Zr3S3Se2Te in P3m1 by HSE06+D3(BJ) (remark: doubtful: it includes the strain energy of another functional's geometry) -> formation energy from the elements -1.42 eV per atom
Sr2CrTaO6 in P4/mbm, #127, spins ferromagnetic by LAK (remark: doubtful: it includes the strain energy of another functional's geometry) -> formation energy from the elements -3.18 eV per atom
PbBeZn2Se4 in P3m1, #156 by r²SCAN -> formation energy from the elements -0.68 eV per atom
CsAuF4 in P4/mmm by r²SCAN -> formation energy from the elements -1.82 eV per atom
B2AsN in R3m, #160 by PBEsol -> formation energy from the elements 0.01 eV per atom
Cd2Mg5S4Se3 in R3m, #160 by LDA (remark: doubtful: it includes the strain energy of another functional's geometry) -> formation energy from the elements -1.18 eV per atom
UWB4 in Cmmm by SevenNet-l3i5 (machine-learned potential) -> formation energy from the elements -0.52 eV per atom
Sc3VFe4 in R-3m, #166 by PBEsol -> formation energy from the elements -0.12 eV per atom